First-principles data

The titanium–aluminum complex (Ti_Hf–Al_Hf) in orthorhombic HfO2 (hafnium(IV) oxide) (Pca21) (in its lowest form at each charge) was studied in HSE06 (remark: not checked against measurements), where its shift of the defect formation energy on -1.5% hydrostatic volume change, q = -1, Fermi level pinned at the valence band maximum equals -110 meV, its shift of the defect formation energy on +1.5% hydrostatic volume change, q = -1, Fermi level pinned at the valence band maximum equals 70 meV, its change in defect formation energy at -2% biaxial strain in the (001) plane for charge state -1, with the Fermi level at the VBM equals -344 meV, its change in defect formation energy at +2% biaxial strain in the (001) plane for charge state -1, with the Fermi level at the VBM equals 16 meV, its formation energy relative to the unstrained crystal at -1% strain under [100] uniaxial stress, charge -1, Fermi energy at the valence band edge equals 19 meV and its formation energy relative to the unstrained crystal at +1% strain under [100] uniaxial stress, charge -1, Fermi energy at the valence band edge equals -55 meV.